Calculated properties

Crystal	Space group	System	Functional	Remark	Result
bare TiN(100)	-	surface Ti atom (bonded to 5 N, and to C of the adsorbate; level with the adsorbate-free surface's top heavy atom) beside intact adsorbed acetylacetone (enol), coverage 0.86 per nm²	RPBE ΔSCF on r2SCAN+rVV10 geometries	its lab check passed, but had no case like this; its calibration, in a metal, may not carry over	BE(Ti 2p3/2) relative to the Fermi edge with single-line experimental calibration 454.90 eV
gas-phase dissociative ionization e⁻ + SnH3(OMe) → SnH2(OMe) + H⁺ + 2 e⁻	-	-	ωB97M-V//ωB97X-D3(BJ)	not checked against measurements	thermodynamic threshold (T = 0 K) 16.58 eV
Ta	Im-3m, no. 229	1/2⟨111⟩ dislocation with its line perpendicular to the Burgers vector, Burgers vector 1/2⟨111⟩, line along ⟨112⟩, glide plane (110), dipole array with cores 25 Å apart	r2SCAN on PBEsol geometries	not checked against measurements	E_core + Eel per unit length of dislocation 1.119 eV/Å
beta-Si3N4	P6_3/m, no. 176	S substitutional on N, in its lowest form at each charge	HSE06	a doubtful state; not checked against measurements	algebraically smallest eigenvalue of Pij, the elastic dipole tensor, in the -1 charge state with EF at the valence-band edge (positive if the crystal expands) 6.7 eV; intermediate principal double-force moment of the defect (elastic dipole, positive = expansive), charge -1, Fermi level at the top of the valence band 14.8 eV; highest principal component of the elastic dipole tensor, P_max (charge state -1, Fermi level at the valence band maximum, positive for expansion of the host) 25.1 eV